Simulation summary

1. clean monoclinic HfO₂(1̄11) surface, top Hf atom (originally bonded to 6 O) carrying 1 dmae (the surface has 1 H on its O atoms; dmae = 2-dimethylaminoethoxide), 1.31 nm² cell: r2SCAN+rVV10 outward displacement of the Hf atom 0.12 Å, number of surface atoms still bonded to the Hf atom 5